Calculated properties

- tetragonal (P42/nmc) Hf0.5Zr0.5O2 with La on 12.5% of the cation sites and F on 6.25% of the anion sites, stress-free, one quasi-random Hf14Zr14La4O60F4 cell: GGA-PBEsol (remark: the same calculation in r2SCAN+rVV10 missed its lab check; the tetragonal cell is distorted, and is tetragonal only on average) energy relative to the polar orthorhombic Pca2_1 phase 10.1 meV per formula unit
- Zn-substituted Pbca ZrO2 (antipolar orthorhombic), Zn/(all cations) = 3.12%, compensating O vacancy site fraction = 1.56%, stress-free, one quasi-random Zr31ZnO63 cell: r²SCAN+rVV10 (remark: not checked against measurements) energy relative to the polar orthorhombic Pca2_1 phase -9.3 meV per formula unit
- Mn-doped Pbcn HfO2 (3.12 cat.% Mn) with compensating O vacancies on 1.56% of O sites, stress-free, one quasi-random Hf31MnO63 cell: HSE06 on r²SCAN+rVV10 geometries (remark: not checked against measurements) energy relative to the polar orthorhombic Pca2_1 phase 14.6 meV per formula unit
- antipolar orthorhombic (Pbca) ZrO2 with Gd on 6.25% of the cation sites and F on 3.12% of the anion sites, stress-free, one quasi-random Zr30Gd2O62F2 cell: HSE06 on r²SCAN+rVV10 geometries (remark: not checked against measurements) energy relative to the polar orthorhombic Pca2_1 phase -3.1 meV per formula unit